First-principles data

We ran r²SCAN+rVV10 on V<sub>2</sub>ZnSi<sub>21</sub>O<sub>48</sub> (C2, No. 5) and found that its net magnetic moment is 0.00 μB per atom.
We ran r²SCAN+rVV10 on Pb<sub>5</sub>TlCs<sub>6</sub>Br<sub>18</sub> (P-1, No. 2) and found that its volume is 39.0 Å³ per atom.
When TaZrC<sub>2</sub> (R-3m, No. 166) is calculated with DFT-r2SCAN, the density is 10.26 g/cm³, the energy above competing phases is -18 meV/atom, the cohesive energy is 8.12 eV/atom and the states at Fermi level is 0.27 per eV per atom.
We ran DFT-r2SCAN on TiCo3Al2 (P-3m1) and found that its shear modulus is 108 GPa and its Young's modulus is 271 GPa.
We ran DFT-PBEsol on Ta<sub>4</sub>Mg<sub>5</sub>O<sub>15</sub> (P1, No. 1) and found that its density is 6.86 g/cm³ and its energy above competing phases is 39 meV/atom.
When BaLa9Ge2S8 (P4/nmm) is calculated with DFT-r2SCAN, the formation energy is -2.16 eV per atom.
We ran the study of a defect (r²SCAN+rVV10, against HSE06's band edges) on interstitial H in SiSbAs (Pbam, No. 55) and found that its defect's formation energy in mid-gap, under the growth that favours it is 1.56 eV.
When Cd15SnGe16N32 (P1) (no spin) is calculated with r²SCANh, the calculated band gap is 0.93 eV.